DFT results

According to ωB97M-V//ωB97X-D3(BJ), the product complex of the gas-phase ligand exchange Rh(acac)(cod) + AlH3 → RhH(cod) + AlH2(acac) (singlet; acac: acetylacetonate, cod: 1,5-cyclooctadiene) (remark: not checked against measurements) has a H − H(separated reactants) at 298 K of -271.1 kJ/mol.
At the PW6B95-D3(BJ)//ωB97X-D3(BJ) level, the association complex formed by MoO2I2 and Al(CH3)2Cl in the gas phase before they exchange ligands to yield MoO2ClI and Al(CH3)2I (singlet) (remark: not checked against measurements) shows a H − H(separated reactants) at 298 K of -85.7 kJ/mol.
At the ωB97M-V//ωB97X-D3(BJ) level, the reactant complex of the gas-phase ligand exchange Al(CH3CH(CH3)O)(CH3)2 + Zn(C2H5)2 → Al(C2H5)(CH3)2 + Zn(CH3CH(CH3)O)(C2H5) (singlet) (remark: not checked against measurements) shows a H − H(separated reactants) at 298 K of -54.5 kJ/mol.
According to ωB97M-V//ωB97X-D3(BJ), the reactant-complex minimum on the gas-phase potential energy surface for the protolysis Al(CH3)2Cl + HN(CH3)2 → Al(N(CH3)2)(CH3)2 + HCl (singlet) (remark: not checked against measurements) has a H − H(separated reactants) at 298 K of -134.8 kJ/mol.
According to PBE0-D3(BJ)//ωB97X-D3(BJ), the reactant complex of the gas-phase abstraction AlH(CH3)2 + Cl → AlH(CH2)(CH3) + HCl (doublet) (remark: not checked against measurements) has a H − H(separated reactants) at 298 K of -200.6 kJ/mol.
According to r2SCAN-D4//ωB97X-D3(BJ), the reactant complex (RC) for Al(CH3)3 + Si(NH2)4 → Al(CH3)2(NH2) + Si(CH3)(NH2)3 in the gas phase (singlet; second reactant: a molecular model of an amino group; surface modeled: silicon nitride) (remark: not checked against measurements) has a H − H(separated reactants) at 298 K of -108.0 kJ/mol.
According to PW6B95-D3(BJ)//ωB97X-D3(BJ), the reactant complex of the gas-phase protolysis Ni(acac)2 + HCl → Ni(acac)Cl + Hacac (triplet; Hacac: acetylacetone (enol), acac: acetylacetonate) (remark: not checked against measurements; a ground state's spin is unsure) has a H − H(separated reactants) at 298 K of -30.9 kJ/mol.
At the PBE0-D3(BJ)//ωB97X-D3(BJ) level, the encounter complex in the gas-phase protolytic reaction of ScBr3 with HCl yielding ScBr2Cl and HBr (singlet) (remark: not checked against measurements) shows a H − H(separated reactants) at 298 K of -59.4 kJ/mol.
At the ωB97M-V//ωB97X-D3(BJ) level, the reactant complex of the gas-phase protolysis Rh(Me-amd)(CO)2 + HCOOH → Rh(HCOO)(CO)2 + HMe-amd (singlet; HMe-amd: N,N'-dimethylacetamidine, Me-amd: N,N'-dimethylacetamidinate) (remark: not checked against measurements) shows a H − H(separated reactants) at 298 K of -47.4 kJ/mol.
At the PW6B95-D3(BJ)//ωB97X-D3(BJ) level, the reactant complex of the gas-phase protolysis Ga(C2H5)3 + N2H4 → Ga(NH2NH)(C2H5)2 + C2H6 (singlet) (remark: not checked against measurements) shows a H − H(separated reactants) at 298 K of -74.1 kJ/mol.
According to PBE0-D3(BJ)//ωB97X-D3(BJ), the association complex formed by AlH(CH3)2 and AlCl3 in the gas phase before they exchange ligands to yield AlH(CH3)Cl and Al(CH3)Cl2 (singlet) (remark: not checked against measurements) has a H − H(separated reactants) at 298 K of -155.1 kJ/mol.
At the r2SCAN-D4//ωB97X-D3(BJ) level, the product complex for the gas-phase abstraction reaction MoOCl3 + SiH3 → MoOCl2 + SiH3Cl (triplet) (remark: not checked against measurements) shows a H − H(separated reactants) at 298 K of -120.9 kJ/mol.
According to r2SCAN-D4//ωB97X-D3(BJ), the complex formed between WF6 and CH3 prior to the gas-phase abstraction yielding WF5 and CH3F (doublet) (remark: not checked against measurements; strong spin-orbit coupling is left out) has a H − H(separated reactants) at 298 K of -0.2 kJ/mol.
According to PBE0-D3(BJ)//ωB97X-D3(BJ), the reactant complex of the gas-phase reaction Hf(N(CH3)2)3Cp + Si(NH2)4 → Hf(NHSi(NH2)3)(N(CH3)2)2Cp + HN(CH3)2 (singlet; second reactant: a molecular model of an amino group; surface modeled: silicon nitride) (remark: not checked against measurements) has a H − H(separated reactants) at 298 K of -34.7 kJ/mol.
According to r2SCAN-D4//ωB97X-D3(BJ), an intermediate in the gas-phase ligand metathesis IrF6 + Al(C2H5)3 → Ir(C2H5)F5 + Al(C2H5)2F (quartet, whose only reacting bonds are the old Ir-F and the new Al-F) (remark: not checked against measurements; strong spin-orbit coupling is left out) has a H − H(separated reactants) at 298 K of -259.2 kJ/mol.
At the ωB97M-V//ωB97X-D3(BJ) level, the reactant complex of the gas-phase reaction HCl + Si(NH2)3 → H + SiCl(NH2)3 (doublet; second reactant: a molecular model of a K centre, which is a threefold Si with an unpaired electron; surface modeled: silicon nitride) (remark: not checked against measurements) shows a H − H(separated reactants) at 298 K of -28.3 kJ/mol.